Crystal; Symmetry; System; Functional; Result
La2SbTe; R3m; -; DFT-PBEsol; "product of resistivity and electron mean free path, averaged over directions 23.65 10⁻¹⁶ Ω m²; product of resistivity and electron mean free path in the ab plane 20.14 10⁻¹⁶ Ω m²; ρλ along the c-axis 36.31 10⁻¹⁶ Ω m²; Poisson's ratio (Hill) 0.295; polycrystalline longitudinal elastic wave velocity vl 3.771 km s⁻¹; shear sound speed (polycrystalline) 2.033 km s⁻¹"
CrRh3; P63/mmc; -; DFT (r2SCAN); lowest optical phonon frequency at Γ (imaginary shown as negative) 99.29 1/cm
CaO6Sn2Sr; Imm2; -; DFT-PBEsol; "lowest optical phonon frequency at Γ (imaginary shown as negative) -43.90 1/cm; orientationally averaged electronic relative permittivity εr,∞ 4.423; long-wavelength refractive index n∞ averaged over polarisation directions 2.103"
wurtzite zinc oxide; P63mc; +2.4% biaxial strain in (10-10), no Poisson relaxation; DFT (r2SCAN); lowest optical phonon frequency at Γ (imaginary shown as negative) 96.17 1/cm